KIF4 (I4/mcm) by r²SCAN → electron density of states mass 1.0 m_e, effective density of conduction states at 300 K 2.6e+19 per cm³, distance to the next conduction band 0.39 eV, distance to the next valence band 0.00 eV
Y2NiSn6 (Cmmm) by r²SCAN → permittivity at 633 nm (ε1) -4.2, permittivity at 633 nm (ε2) 24
K3Tb(PO4)2 (P2_1/m) by r2SCAN shifted to the HSE06 gap (remark: 4f levels left out) → onset of direct absorption at 1 per μm 7.40 eV, computed onset above band gap 0.43 eV, onset of direct absorption at 10 per μm 7.76 eV, direct absorption at 589 nm 0.00 per μm, efficiency of an ideal solar cell 0.5 μm thick by direct absorption 0.0 %
Ba2CoRhO6 (I4/mmm) by HSE → computed band gap 0.0 eV
K2BaCdP2 (Pmc2_1) by r2SCAN+rVV10 shifted to the HSE06 gap → computed onset above band gap 0.16 eV, onset of direct absorption at 10 per μm 2.35 eV, direct absorption at 589 nm 7.1 per μm, efficiency of an ideal solar cell 0.5 μm thick by direct absorption 27.7 %
C16H8O10V2 (I4122) by r2SCAN+rVV10 → magnetic moment 0.0 μB per atom
La3Mg2Au3In (Amm2) by r²SCAN → elastic constant (C44) 23.5 GPa, elastic constant (C55) 31.2 GPa, elastic constant (C66) 37.4 GPa
Cs3Tb2DyTe6 (C2/m) by r2SCAN+rVV10 → formation energy -1.7 eV per atom